Computed values

adsorbed CH3NC(CH3)(O)NCH3 on Ru(10-15)
functional: r²SCAN+rVV10//rev-vdW-DF2
remark: the same calculation in rev-vdW-DF2 missed its lab check
formation energy with CH4(g), NH3(g), H2O(g) and H2(g) as reference species: 2.72 eV

RhCl on CO-precovered Rh(211) (5.6 CO/nm²), 1.07 nm² cell
functional: r²SCAN+rVV10//rev-vdW-DF2
remark: the same calculation in rev-vdW-DF2 missed its lab check on clean surfaces; the slab's lower magnetic state isn't used
formation energy with Rh(s), HCl(g) and H2(g) as reference states: -0.92 eV
change in E_ads with respect to the pristine surface (positive = less strongly bound): 0.46 eV

Ti(CH2)(CH3)Cp2 adsorbed on Si-terminated C54-TiSi2(111)
functional: RPBE//rev-vdW-DF2
remark: the same calculation in rev-vdW-DF2 missed its lab check
formation energy with Ti(s), CH4(g) and H2(g) as reference states: 13.66 eV

adsorbed CH2CH on Mo(110)
functional: rev-vdW-DF2
remark: this method missed its lab check; some starts fell apart, so it may be short-lived
ΔE_form (ref. CH4(g) and H2(g)): 0.79 eV

interstitial F in amorphous InGaZnO4 (cooled at 3 K/ps), at a site where it rests at charge -1 as a fluoride ion, with F bonded to Ga at 2.08 Å, Zn at 2.15 Å, Zn at 2.17 Å, Fermi level at the conduction band minimum, against ½F2
functional: DD-PBE0
remark: a learned potential made the glass; not checked against measurements; one site in one model
E_f (q = -1): -3.61 eV

interstitial O in amorphous Ga-Zn oxide (Ga:Zn = 1:5), mean over sites, Fermi level at the conduction band minimum, against ½O2
functional: HISS
remark: a learned potential made the glass; not checked against measurements, and a related check on crystals missed
E_f (q = 0): 0.70 eV
E_f (q = -2): -2.36 eV

cyclo[CH(O)CHCHCHCH] adsorbed on Cu(111)
functional: optB88-vdW//rev-vdW-DF2
remark: the same calculation in rev-vdW-DF2 missed its lab check
E_f [H2O(g)/CH4(g)/H2(g) reference]: 6.44 eV

atomic Si adsorbed on Si/Ti-terminated Ti5Si3(0001)
functional: rev-vdW-DF2
remark: this method missed its lab check; the program warned about an electronic state
ΔE_form (ref. SiH4(g) and H2(g)): -0.47 eV

defect of charge +2 consisting of holes self-trapped as a peroxide in an amorphous oxide of indium, gallium and zinc in the atomic ratio 2:1:1, on atoms within a few Å of an O site at the top of the valence band, originally bonded to Zn at 1.92 Å, Zn at 1.98 Å, Zn at 2.09 Å, In at 2.13 Å, Fermi level at the conduction band minimum, against the perfect film
functional: DFT-r2SCAN
remark: a learned potential made the glass; not checked against measurements, and a related check on crystals missed; one site in one model; the holes would rather be in the valence band
E_f (q = +2): 2.80 eV

IrCl2/IrAl(110) with mixed Al/Ir termination
functional: optB88-vdW//rev-vdW-DF2
remark: the same calculation in rev-vdW-DF2 missed its lab check
formation energy with Ir(s), HCl(g) and H2(g) as reference states: -1.05 eV

adsorbed SiHF on Ir(211)
functional: optB88-vdW//rev-vdW-DF2
remark: the same calculation in rev-vdW-DF2 missed its lab check; some starts fell apart, so it may be short-lived
E_f [HF(g)/SiH4(g)/H2(g) reference]: -3.16 eV

cyclic CH(SiI)CHCHCHCH adsorbed on Si-terminated NiSi2(111)
functional: RPBE//rev-vdW-DF2
remark: the same calculation in rev-vdW-DF2 missed its lab check
formation energy with HI(g), SiH4(g), CH4(g) and H2(g) as reference species: 5.89 eV